Calculations on Sn at the Σ3 (110) twist grain boundary in bcc Mo (substituting for Mo, 2.37 solute atoms per nm²) with LAK + Landauer transport (remark: the same calculation in r2SCAN missed its lab check on pure metals' clean boundaries; may not be converged) yield an added area-specific resistance vs. the undoped boundary of 0.295 fΩ m², an area-specific resistance of 1.09 fΩ m², an average reflection probability R of 54.7 % and a specific Landauer conductance (per unit area) of 0.5035 ×10¹⁵ S/m².